Task: estimate the PBEsol result for Sc4HfTiNb2Ge4 (I-42m, no. 121).
Answer: formation energy per atom -0.71 eV per atom

Q: What does PBEsol give for V6MoMn (P4/mmm, no. 123)?
A: The density of states within about 0.4 eV of the Fermi energy is 1.188 states/eV per atom.